crystal; symmetry; case; functional; remark; result
NHN* on Cu(111); -; -; optB88-vdW//rev-vdW-DF2; the same calculation in rev-vdW-DF2 missed its lab check; formation energy (against NH3(g) and H2(g)) 2.78 eV
TiN(111), with a full layer of O in the places of the next N, and H on one O in three; -; bis(cyclopentadienyl)ruthenium adsorbed, 0.93 nm² cell; r2SCAN+rVV10; -; "shortest distance from the molecule's Ru to the surface's H 2.69 Å; net Bader charge of the adsorbed molecule 0.03 e"
bond scission in CH3CCH* yielding CH3CC* + H* on hexagonal MoSi2(10-11) terminated by Si atoms; -; -; harmonic transition-state theory on r2SCAN+rVV10//rev-vdW-DF2; "the same calculation in rev-vdW-DF2 missed its lab check on barriers; a much lower path may exist"; "log10 of the forward rate constant in s⁻¹ (200 °C) -2.9; log10 of the forward rate constant in s⁻¹ (300 °C) -0.1; log10 of the forward rate constant in s⁻¹ (400 °C) 1.9; log10 of the backward rate constant in s⁻¹ (300 °C, per site at unit coverages) 0.6; log10 of the reaction probability per collision from the gas (300 °C) 0.0"
CdTe (cadmium(II) telluride); #216; antiphase boundary with (110) as its boundary plane, after sliding sideways from the ideal structure, under 2% tensile biaxial strain in the plane; DFT (r2SCAN); -; expansion normal to the fault 0.156 Å
wurtzite AlN containing 33.3 at.% dysprosium relative to total cations; -; stress-free, one quasi-random Al32Dy16N48 cell, single domain; r2SCAN+rVV10; this method missed its lab check; "piezoelectric constant d33 15.5 pm/V; piezoelectric constant d31 -6.9 pm/V; piezoelectric constant d15 -5.6 pm/V; piezoelectric constant d33,f of a clamped film (along c) 8.33 pm/V"
α-AlF3(01-12) with an added AlF3 monomer; -; "added Al atom (originally bonded to 5 F) carrying 3 Me2amd (the surface has 3 F fewer; Me2amd = N,N'-dimethylacetamidinate), 1.92 nm² cell"; r2SCAN+rVV10; a state may be metastable; "Bader charge of the Al atom 2.56 e; total Bader charge of the ligands -2.34 e; outward displacement of the Al atom 0.87 Å; length of the Al atom's shortest bond to the surface 1.81 Å; number of the Al atom's remaining bonds to the surface 1"
NiSi2 (nickel disilicide); #225; random distribution of P on the Si sublattice, 5.8 per 100 lattice sites, or 9% of the Si sites, atoms at rest, averaged over directions; PBEsol + Kubo-Greenwood; not checked against measurements; "residual resistivity 28.1 μΩ cm; residual resistivity per defect concentration 4.8 μΩ cm per % of sites"
single hydrogen atom at an oxygen vacancy site in amorphous In-Ga-Zn oxide, cation ratio In:Ga:Zn = 2:3:1; -; mean over sites; HISS; "a learned potential made the glass; not checked against measurements; in r2SCAN it would probably ionise first at some sites"; "lowest single-hop barrier (charge +1, from H on metal to a hydroxyl) 1.52 eV; lowest single-hop barrier (charge +1, H moves among the metals) 1.33 eV"
a free-standing (110) film of 5 cation layers cut from polar orthorhombic (Pmn21) HfO2; -; indexed on a 3.4 × 5.1 × 3.8 Å cell, at +1.5% biaxial strain, bare; one-shot HSE06 on r2SCAN+rVV10 orbitals and geometries; not checked against measurements; "surface energy (mean of both faces, relative to the equally strained crystal) 1.4 J/m2; energy relative to the bulk monoclinic (P21/c) phase without strain 558.1 meV per cation; energy of the equally strained crystal that it was cut from relative to the bulk monoclinic (P21/c) phase without strain 152.9 meV per cation"
reduced-density amorphous InGaZnO4 (ρ = 5.24 g cm⁻³); -; "O atom (bonded to 1 In and 2 Ga; 3.46 Å from the defect) at an O vacancy (charge +2; the missing O was bonded to 2 In and 2 Zn; nearest metals In at 2.0 Å, Zn at 2.2 Å, Zn at 2.3 Å, Ga at 3.4 Å and Ga at 3.8 Å)"; DFT (r2SCAN); "not checked against measurements; a learned potential made the glass; includes a lasting rearrangement of the glass; without the cell's charged background, about 0.2 eV higher per unit of positive charge; with the core hole its sign may differ"; "initial-state O 1s binding-energy shift (relative to its element's mean in the defect-free film) 0.03 eV; initial-state O 1s binding-energy shift (relative to the same atom without the defect) 0.01 eV"
amorphous TiO2 with 4.1 OH per nm²; -; "reaction Ru(tmm)(CO)3 → Ru(tmm)(CO)2* + CO (Ru(tmm)(CO)3 = tricarbonyl(trimethylenemethane)ruthenium) at a full inhibitor layer of trimethoxy(propyl)silane (bound by Si(nPr)(OMe)3 + H* → SiC5H13O2* + CH4O; 2.0 per nm²), 1.46 nm² cell"; ωB97M-V//r2SCAN+rVV10; "not checked against measurements; one patch of a glass that a learned potential made"; reaction energy (from the separated reactants to the separated products) 0.81 eV
amorphous Al2O3 with a surface OH concentration of 7.2 × 10¹⁴ cm⁻²; -; etch step *Al + *OH + HF(g) + HF(g) → *Al-F + HF(g) + H2O(g) (HF turning OH into H2O, with a second HF as the proton's relay), 1.11 nm² cell; RPBE//r2SCAN+rVV10; "not checked against measurements; one patch of a glass that a learned potential made; the surface is metastable, as it has a lower form"; "transition-state energy (relative to the separated reactants) -0.62 eV; reverse barrier (from the adsorbed products) 0.37 eV; overall barrier (largest rise from any state to a later one, desorption included) 0.45 eV"
CHCCHCHC(ads) → CHCHC(ads) + CHC(ads) on ε-TaN(10-11) (N termination); -; -; optB88-vdW//rev-vdW-DF2; not checked against measurements; reaction energy (each species adsorbed separately) -0.10 eV
aqueous cleavage of the B-O bond of B(OH)2-OSi(OH)3 (a cluster model of borosilicate glass) by two HF; -; 3 further explicit waters, etchant at 1 mol/L, its parts already together, associative path; r2SCAN-D4/SMD//B3LYP-D4; this method missed its lab check; Gibbs energy of the product complex relative to the separated reactants (25 °C) -9.8 kJ/mol
H + BBr3 → HBr + BBr2 (abstraction, gas phase); -; -; transition-state theory with Eckart tunneling on PBE0-D3(BJ)//ωB97X-D3(BJ); -; "log10 of the rate constant in cm³ molecule⁻¹ s⁻¹ (100 °C, high-pressure limit) -17.9; log10 of the rate constant in cm³ molecule⁻¹ s⁻¹ (200 °C, high-pressure limit) -16.2; log10 of the rate constant in cm³ molecule⁻¹ s⁻¹ (300 °C, high-pressure limit) -15.2; log10 of the rate constant in cm³ molecule⁻¹ s⁻¹ (400 °C, high-pressure limit) -14.4"
amorphous SiO2 with 4.1 OH per nm²; -; "reaction O-[C3H9Si]* + AlEt3 → O-AlEt2* + [C3H9Si]Et (AlEt3 = triethylaluminium) at a full inhibitor layer of (dimethylamino)trimethylsilane (bound by SiMe3(NMe2) + H* → SiC3H9* + C2H7N; 2.8 per nm²), less one molecule per cell,, 1.45 nm² cell"; r2SCAN+rVV10; "one patch of a glass that a learned potential made; the slab has a lower form"; "Bader charge of the reacting O atom at the transition state -1.71 e; Bader charge of the reacting Si atom at the transition state 2.88 e; Bader charge of the reacting Al atom at the transition state 2.45 e; Bader charge of the reacting C atom at the transition state -0.63 e"
Ni2Si; Pnma; -; DFT (r2SCAN); -; "mean Bader charge of Ni -0.29 e; mean Bader charge of Si 0.57 e"
the gas-phase dissociative electron attachment e⁻ + Si2H5Cl → SiH3SiHCl⁻ + H; -; parent molecule: chlorodisilane; CCSD(T)//ωB97X-D3(BJ); not checked against measurements; thermochemical threshold energy at 0 K 1.62 eV
gaseous Zr2(C8H13O3)2(OiPr)6 in the saturated vapor over solid Zr2(C8H13O3)2(OiPr)6 (C8H13O3 has SMILES CC([O-])=CC(=O)OC(C)(C)C); -; molecular crystal, space group P-1, 2 formula units per primitive cell; r2SCAN-D4//rev-vdW-DF2; "the same calculation in rev-vdW-DF2 missed its lab check on differences between like compounds; melting and decomposition are ignored; this method overstates metal-organics' vapor pressures, on average over tenfold; a very soft mode may overstate the entropy and pressure"; mole fraction (at the temperature where the vapor pressure is 1 Torr) 0.91
added Co atom in a-HfSiO4; -; charge 0, mean over cells' lowest sites; DFT (r2SCAN); a learned potential made the glass; "Bader charge of Co 0.41 e; net spin moment 1.7 μB"
gas-phase reaction TaF4(NEt2) → TaF4 + NEt2; -; -; a collision-limit estimate on ωB97M(2)//PBE0-D3(BJ); not checked against measurements; "log10 of an upper bound on the high-pressure rate constant in s⁻¹ (200 °C) -20.8; log10 of an upper bound on the high-pressure rate constant in s⁻¹ (300 °C) -13.7; log10 of an upper bound on the high-pressure rate constant in s⁻¹ (400 °C) -8.7"
ScFeB4; #55; r2SCAN structure, axes c < a < b; LAK + Boltzmann transport with a constant mean free path; "the same calculation in r2SCAN missed its lab check; a component's sign depends on the scattering that is assumed"; "ordinary weak-field Hall coefficient at 295 K (negative if electron-like) (field along a) -2.75 ×10⁻¹⁰ m³/C; ordinary weak-field Hall coefficient at 295 K (negative if electron-like) (field along b) -2.14 ×10⁻¹⁰ m³/C; ordinary weak-field Hall coefficient at 295 K (negative if electron-like) (field along c) -7.22 ×10⁻¹⁰ m³/C; ordinary weak-field Hall coefficient at 295 K (negative if electron-like) (averaged over directions) -4.04 ×10⁻¹⁰ m³/C"
first transition state in the aqueous cleavage of the Si-Si bond of Si(OH)3-SiH3 (a cluster model of silicon) by HF with H3O⁺; -; "3 further explicit waters, etchant at 1 mol/L, its parts already together, associative path; at this point: Si-F forms and H transfer"; B3LYP-D4/C-PCM; -; "Si-Si distance (bond to the leaving group) 2.336 Å; magnitude of the imaginary frequency 157 cm-1; Si-F distance (forming bond) 2.111 Å; angle between the forming bond and the bond to the leaving group 80 degrees"
MgOs3B4; Cmcm; r2SCAN structure, axes a < c < b; r2SCAN + Boltzmann transport with a constant mean free path; not checked against measurements; "transverse orbital magnetoresistance Δρ/ρ (averaged over three axes, with field times mean free path at 100 T nm) 0.77 %; transverse orbital magnetoresistance Δρ/ρ (averaged over three axes, with field times mean free path at 1000 T nm) 35 %; longitudinal orbital magnetoresistance Δρ/ρ (averaged over three axes, with field times mean free path at 100 T nm) 0.26 %; longitudinal orbital magnetoresistance Δρ/ρ (averaged over three axes, with field times mean free path at 1000 T nm) 7.8 %"